Simulation summary

Within r2SCAN, interstitial fluorine in amorphous indium gallium zinc oxide (In:Ga:Zn = 2:3:1) (total charge -1, fluoride configuration, F forming a 2.02 Å bond to Ga and a 2.11 Å bond to Zn) (remark: a learned potential made the glass) is found to have a wavenumber of the highest harmonic normal mode of the defect in a frozen host of 348 cm⁻¹ and a Bader charge on that F atom of -0.81 e. An N atom (bonded to C and N, and to Mo of the surface) of intact adsorbed 1,2,4-triazole on bare Mo(110) slab (adsorbed at a surface density of 0.89 × 10¹⁴ per cm²) was studied in RPBE ΔSCF on r2SCAN+rVV10 geometries (remark: not checked against measurements), where its core-level N 1s binding-energy shift (relative to N bonded to C and N in gaseous triazole, after adding the adsorbate-free surface's work function) equals -2.54 eV. the reaction SiHBrI2(g) + e⁻ → SiHBrI⁻(g) + I(g) was studied in r2SCAN-D4//ωB97X-D3(BJ) (remark: not checked against measurements), where its thermodynamic threshold energy at 0 K equals 0.41 eV. gaseous [AlCl2(OEt)]2 was studied in PBE0-D3(BJ), where its Al-Cl bond distance, center to ligand equals 2.095 Å, its Al-O bond distance, center to ligand equals 1.816 Å, its intrinsic atomic orbital (IAO) charge of the central Al atom equals 1.13 e, its Q_Bader of the central Al equals 2.48 e and its interatomic distance between the two central atoms equals 2.740 Å. Within HSE06 on r2SCAN geometries, a Zn atom (bonded to 4 O at 1.90 to 2.01 Å) in InGaZnO4 (amorphous) (quenched, defect-free, sample ID 6) (remark: such values missed their lab check; a learned potential made the glass) is found to have a ⁶⁷Zn quadrupolar coupling constant C_Q of -21.4 MHz. Within r2SCAN+rVV10, one H2O molecule on free-standing monolayer 1H-MoS2 with two S vacancies, one in each face and as close as they can be (remark: r2SCAN+rVV10 missed its lab check on the few such cases measured; the molecule can also react with the sheet) is found to have a physical adsorption energy (negative = energetically favorable) of -0.225 eV. Within PBEsol, Pd5GaAs (palladium gallium arsenide) [P4/mmm, tetragonal] (r2SCAN-optimized geometry) is found to have an average Fermi velocity of 6.98 ×10⁵ m/s. a single HF molecule on a suspended graphene membrane with one hydrogen-passivated pore (ten atoms of two fused rings removed, 8 edge sites, one H per site) was studied in rev-vdW-DF2 on r2SCAN+rVV10 geometries (remark: r2SCAN+rVV10 missed its lab check on the few such cases measured), where its physical adsorption energy (negative = energetically favorable) equals -0.257 eV. Within PBEsol on r2SCAN geometries, Cu substituting for Ru in amorphous Ru50Ta50 (sample mean, one value per site) (remark: the same calculation in r2SCAN missed its lab check; a learned potential made the glass; only 2 sites gave a value; sites were chosen for an easy hop of the host's atom) is found to have a difference in vacancy-mediated diffusion activation energy from Ru self-diffusion, taken as barrier difference less vacancy binding energy of 0.10 eV. O2 as a molecular interstitial in an amorphous In2O3 matrix (site: beside a void, form at q = 0: triplet O2, metal bonds: none on the first O, In at 2.54 Å on the second O) was studied in HSE06 (remark: a learned potential made the glass; not checked against measurements, and a related check on crystals missed; one site in one model), where its defect correlation energy U_eff equals 0.51 eV. A Zn atom (bonded to 4 O; 2.58 Å from the defect) at interstitial H (charge -1; as a hydroxyl; nearest metals Ga at 2.4 Å, Zn at 2.5 Å, Zn at 2.6 Å, Ga at 2.8 Å and Ga at 3.0 Å) in non-crystalline In–Ga–Zn oxide with [In]:[Ga]:[Zn] = 1:1:4 was studied in HSE06 on r2SCAN geometries (remark: such values missed their lab check; a learned potential made the glass; it may ionize in a larger cell; metals trap two of the electrons, and in HSE06 such forms are almost never as stable as charge +1), where its ⁶⁷Zn quadrupolar coupling constant C_Q equals 14.1 MHz. CH2NH2 on Al/Ni-terminated NiAl(110) was studied in r2SCAN+rVV10//rev-vdW-DF2 (remark: the same calculation in rev-vdW-DF2 missed its lab check), where its formation energy relative to CH4(g), NH3(g) and H2(g) equals 0.89 eV. A Zn atom (bonded to 4 O; 2.64 Å from the defect) at interstitial H (charge -1; as a hydroxyl; nearest metals Zn at 2.5 Å, In at 2.6 Å, Zn at 2.6 Å, Zn at 2.9 Å and Zn at 3.0 Å) in non-crystalline In–Ga–Zn oxide with [In]:[Ga]:[Zn] = 1:1:2 was studied in LAK on r2SCAN geometries (remark: such values missed their lab check; a learned potential made the glass; it may ionize in a larger cell; metals trap two of the electrons, and in HSE06 such forms are almost never as stable as charge +1; includes a lasting rearrangement of the glass), where its ⁶⁷Zn quadrupolar coupling constant C_Q equals 28.8 MHz. Within r2SCAN, an unsupported 1.2-nm-thick nanosheet with (110) faces, made of TiN (titanium(III) nitride) [Fm-3m, cubic] (8 monolayers) is found to have a geometry-optimised interlayer separation (layers 1 and 2 from the top) of 1.327 Å, a geometry-optimised interlayer separation (layers 2 and 3 from the top) of 1.578 Å and a geometry-optimised interlayer separation (layers 3 and 4 from the top) of 1.494 Å. Within HSE06-D3(BJ)//r2SCAN+rVV10, the reaction BH3(g) → BH2* + H* (dissociative adsorption) at the two atoms of one dimer (bare Ge and bare Ge) on clean Si(001)-2×1, with its top layer of Ge (2.36 nm² cell) (remark: not checked against measurements) is found to have an energy of adsorption before reaction, with negative values for bound states of -1.50 eV and an energy of reaction, from isolated reactants to product of -1.47 eV. the gas-phase dissociative ionization e⁻ + MoOCl(OtBu) → MoOCl + OtBu⁺ (rearranged) + 2 e⁻ was studied in PBE0-D3(BJ)//ωB97X-D3(BJ) (remark: not checked against measurements), where its thermodynamic threshold energy at 0 K equals 10.05 eV.